Calculated properties

We ran DSH on WMoAs2Br2 (space group P3m1) and found that its calculated E_gap is 0.93 eV.
When ScFe2Ga4 (space group I4/mmm) (pressurized to 4 GPa) is calculated with MACE-MPA-0 (machine-learned potential), the mean atomic volume is 14.2 Å³ per atom.
We ran HSE06+D3 on germanium diselenide (space group P21/c) (in the SiSe2 lattice) and found that its calculated smallest valence-to-conduction band gap at the same k-point is 2.602 eV.
We ran PET-OMAD-S+D3(BJ) (machine-learned potential) on Mg3Zn3Se4Te2 (space group P3m1) and found that its mean atomic volume is 25.3 Å³ per atom.
We ran PBEsol on FePtGa2 (space group P4/mmm) (on the lattice of FeNiGa2) and found that its mean nearest-neighbour distance is 2.474 Å and its average distance from the Pt site to its 8 nearest neighbors is 2.474 Å.
We ran HSE06 on SnSi4O9 (space group C2) (pressurized to 4.5 GPa) and found that its calculated smallest valence-to-conduction band gap at the same k-point is 4.482 eV and its hole eff. mass (directional harmonic avg.) is 2.477 mₑ.
When Sc6P2SbAs3 (space group Cm) is calculated with HSE06, the DOS near E_F (about ±0.4 eV) is 0.114 states/eV per atom.
We ran MS-B86bl on CuNiO2 (space group I4122) (+1% biaxial strain in the (100) plane) and found that its DOS near E_F (about ±0.2 eV) is 0.622 states/eV per atom.
When Pb3SnTe4 (space group C2/m) ((001) biaxial strain, ε = -1%) is calculated with r²SCAN, the mean atomic volume is 33.8 Å³ per atom.
We ran r²SCAN on HfPtGe (space group P63mc) and found that its bulk modulus B is 154 GPa.
When V2ZnO (space group Cmcm) is calculated with HSE06, the calculated E_gap is 0.00 eV.
When C3H6N2S (space group P21/c) (pressurized to 0.5 GPa) is calculated with HSE06+D3(BJ), the calculated E_gap is 4.86 eV.